DFT results

Formula & Symmetry & Case & Method & Result \\
\hline
Ba$_2$GeNAs(010) surface & P2$_1$/m & 8.4 Å thick film & GGA-PBEsol & E$_{vac}$ − E$_{CBM}$ 2.61 eV \\
Zr$_2$PtGe & P2$_1$/m & - & HISS+SOC & electronic DOS in a window of about ±0.2 eV centered on the Fermi energy 0.485 states/eV per atom \\
LiScPdSn(110) surface & F$\bar{4}$3m & 4.6 Å thick film & r²SCAN & E$_{vac}$ − E$_{CBM}$ 2.75 eV \\
TiMo3Si2C6 & P3m1 & - & r²SCAN & a-axis lattice constant 3.157 Å; lattice parameter c 16.66 Å \\